DFT results

| compound | space group | case | theory | remark | result |
|---|---|---|---|---|---|
| Ti2ScN | Cmmm, orthorhombic | - | PET-MAD-S 1.6 (machine-learned potential) | without LO-TO splitting | highest optical phonon frequency at Γ 567 cm^-1 |
| VHfSe3Te | P3m1, trigonal | on the lattice of HfSnSe3Te | HSE06+D3(BJ) | - | net spin moment 0.18 μ_B/atom |